{"formula": "orthorhombic CoIr", "sg": "Pnma", "xc": "r2SCAN meta-GGA", "stiffness coefficient c11 [GPa]": 485, "stiffness coefficient c12 [GPa]": 172, "stiffness coefficient c13 [GPa]": 182, "stiffness coefficient c22 [GPa]": 489, "stiffness coefficient c23 [GPa]": 174, "stiffness coefficient c33 [GPa]": 389}
{"formula": "tetragonal HfCuAs2", "sg": "P4/nmm", "xc": "r2SCAN meta-GGA", "stiffness coefficient c11 [GPa]": 192, "stiffness coefficient c12 [GPa]": 93.1, "stiffness coefficient c13 [GPa]": 90.2, "stiffness coefficient c33 [GPa]": 172, "stiffness coefficient c44 [GPa]": 45.1, "stiffness coefficient c66 [GPa]": 62.6}
{"formula": "orthorhombic lanthanum yttriate", "sg": "Imma", "xc": "r2SCAN meta-GGA", "stiffness coefficient c11 [GPa]": 211, "stiffness coefficient c12 [GPa]": 72.6, "stiffness coefficient c13 [GPa]": 103, "stiffness coefficient c22 [GPa]": 188, "stiffness coefficient c23 [GPa]": 109, "stiffness coefficient c33 [GPa]": 292}
{"formula": "monoclinic Cd3O2Cl2", "sg": "P21/c", "xc": "r2SCAN meta-GGA", "stiffness coefficient c46 [GPa]": -0.4}
{"formula": "triclinic MnGa2Te3S", "sg": "P1", "xc": "r2SCAN+rVV10", "stiffness coefficient c44 [GPa]": 28.4, "stiffness coefficient c55 [GPa]": 28.7, "stiffness coefficient c66 [GPa]": 24.5, "stiffness coefficient c14 [GPa]": 1.8, "stiffness coefficient c15 [GPa]": -5.9, "stiffness coefficient c16 [GPa]": 5.7}
{"formula": "Y3AgAu2In3", "sg": "P-62m", "xc": "r2SCAN meta-GGA", "stiffness coefficient c11 [GPa]": 144, "stiffness coefficient c12 [GPa]": 49.4, "stiffness coefficient c13 [GPa]": 79.0, "stiffness coefficient c33 [GPa]": 93.0, "stiffness coefficient c44 [GPa]": 61.9}
{"formula": "orthorhombic Mg4Mo3O12", "sg": "Pnma", "xc": "r2SCAN+U", "stiffness coefficient c11 [GPa]": 196, "stiffness coefficient c12 [GPa]": 62.8, "stiffness coefficient c13 [GPa]": 48.0, "stiffness coefficient c22 [GPa]": 205, "stiffness coefficient c23 [GPa]": 66.9, "stiffness coefficient c33 [GPa]": 149}
{"formula": "triclinic SrZnV(PO4)2", "sg": "P-1", "xc": "r2SCAN+U", "stiffness coefficient c24 [GPa]": -12.3, "stiffness coefficient c25 [GPa]": 5.6, "stiffness coefficient c26 [GPa]": 11.6, "stiffness coefficient c34 [GPa]": -0.4, "stiffness coefficient c35 [GPa]": 3.8, "stiffness coefficient c36 [GPa]": 5.0}
{"formula": "monoclinic Ba2AgGa2", "sg": "C2/m", "xc": "r2SCAN meta-GGA", "stiffness coefficient c44 [GPa]": 14.9, "stiffness coefficient c55 [GPa]": 12.9, "stiffness coefficient c66 [GPa]": 14.3, "stiffness coefficient c15 [GPa]": -7.2, "stiffness coefficient c25 [GPa]": -0.9, "stiffness coefficient c35 [GPa]": 1.2}
{"formula": "orthorhombic Y2TiPt2In3", "sg": "Amm2", "xc": "r2SCAN meta-GGA", "stiffness coefficient c44 [GPa]": 37.6, "stiffness coefficient c55 [GPa]": 49.2, "stiffness coefficient c66 [GPa]": 55.3}
{"formula": "tetragonal Ti2Ni2AlBi", "sg": "I-42d", "xc": "r2SCAN meta-GGA", "stiffness coefficient c11 [GPa]": 233, "stiffness coefficient c12 [GPa]": 79.3, "stiffness coefficient c13 [GPa]": 75.1, "stiffness coefficient c33 [GPa]": 225, "stiffness coefficient c44 [GPa]": 71.6, "stiffness coefficient c66 [GPa]": 70.8}
{"formula": "ZnSeO3·H2O", "sg": "P21/c", "xc": "r2SCAN+rVV10", "stiffness coefficient c11 [GPa]": 106, "stiffness coefficient c12 [GPa]": 16.1, "stiffness coefficient c13 [GPa]": 29.9, "stiffness coefficient c22 [GPa]": 33.4, "stiffness coefficient c23 [GPa]": 13.0, "stiffness coefficient c33 [GPa]": 121}